{"formula": "amorphous In-Ga-Zn oxide (In:Ga:Zn = 2:1:3)", "case": "In atom (neighbours O at 2.18, 2.20, 2.21, 2.23 and 2.33 Å; H at 1.89 Å; nearest metal Zn at 2.99 Å; 1.89 Å from the defect) at an O vacancy holding one H (charge +1; as H on metal; the missing O was bonded to 3 In; nearest metals In at 2.1 Å, In at 2.2 Å, In at 2.6 Å, Ga at 2.7 Å and Ga at 3.2 Å)", "xc": "r2SCAN", "remark": "such values missed their lab check, which had only other elements; a learned potential made the glass", "¹¹⁵In quadrupolar coupling constant C_Q [MHz]": 156, "EFG asymmetry parameter η": 0.61}
{"formula": "reaction Ir(MeCp)(cod)* → Ir(cyclo[C(CH2)CHCHCHCH])(cod)* + H* on Ir(111) precovered with 7.4 O per nm²", "case": "1.61 nm² cell, cod: 1,5-cyclooctadiene", "xc": "harmonic transition-state theory on r2SCAN+rVV10//rev-vdW-DF2", "remark": "the same calculation in rev-vdW-DF2 missed its lab check on clean surfaces' barriers; includes a transfer of charge that depends on the cell, and is probably overstated; may be too fast, as any rise to the separated fragments isn't counted", "decadic logarithm of the forward rate coefficient in s⁻¹ at 200 °C": 4.1, "decadic logarithm of the forward rate coefficient in s⁻¹ at 300 °C": 5.4, "decadic logarithm of the forward rate coefficient in s⁻¹ at 400 °C": 6.3}